Calculated properties

## an O vacancy near the interface of amorphous La2O3 on amorphous HfO2, 4.9 Å into the amorphous La2O3 from interface 1, at a site bonded to 4 La
r2SCAN results
remark: one site in one model; one charge is only metastable; the glass itself may hold the carrier; the same calculation in HSE06 missed its lab check
thermodynamic transition level ε(-1/-2) relative to the valence band maximum of amorphous La2O3: 3.82 eV

## an O vacancy with added S near the interface of amorphous La2O3 on amorphous SiO2, 1.8 Å into the amorphous La2O3 from interface 1
TASK results
remark: one site in one model; a metastable level in HSE06; the passivant doesn't stay bonded at the defect; the defect moves or rebonds away from this site; includes a wider rearrangement of the stack; an unsure charge correction; its depth differs with its charge; the same calculation in HSE06 missed its lab check
thermodynamic transition level ε(+6/+5) relative to the valence band maximum of amorphous La2O3: 3.05 eV